Computed values

| Crystal | Space group | Case | Method | Minimum Mn–Si interatomic distance in charge state +1 [Å] | off-centre displacement of the Mn atom at charge +1 [Å] | Minimum Mn–Si interatomic distance in charge state 0 [Å] | off-centre displacement of the Mn atom at charge 0 [Å] | Minimum Mn–Si interatomic distance in charge state -1 [Å] | off-centre displacement of the Mn atom at charge -1 [Å] |
|---|---|---|---|---|---|---|---|---|---|
| GeSi₃ | P-4m2 | Mn_Ge defect, ordered alloy | DD-RSH-CAM | 2.53 | 0.05 | 2.51 | 0.05 | 2.47 | 0.03 |